Compound	Symmetry	Method	Formation enthalpy [eV per atom]
rhombohedral Li3PtSi	R3m	DFT (PBE)	-0.61
rhombohedral Sc2CCl2	R-3m	vdW-DF3-opt2	-1.75
orthorhombic NbNS	Pmmn	r2SCAN+rVV10	-1.06
delta-Ti3Hg	Pm-3m	r2SCAN meta-GGA	-0.11
triclinic Hg3TiMoO2F8	P1	r2SCAN meta-GGA	-2.40
hexagonal Li4IrPdPt2	P-6m2	r2SCAN+rVV10	-0.43
cubic Ca3Ir4Si4	I-43m	r2SCAN meta-GGA	-0.97
Ni2In-type MnCoGe	-	r2SCAN meta-GGA	-0.17
orthorhombic LuCoC2	Amm2	r2SCAN+rVV10	-0.40
trigonal InSb2O6	P-31m	DFT (PBEsol)	-1.39
hexagonal PaPtP	P6_3/mmc	DFT (PBEsol)	-1.13
rhombohedral BaPbF6	R-3	r2SCAN+rVV10	-3.01
cubic RhIrP	F-43m	r2SCAN meta-GGA	-0.67
tetragonal PdPtAuH	I4mm	r2SCAN+rVV10	-0.02
tetragonal Ti2Sn	I4/mmm	r2SCAN meta-GGA	-0.33
monoclinic CaHgCl4	Pc	r2SCAN+rVV10	-1.79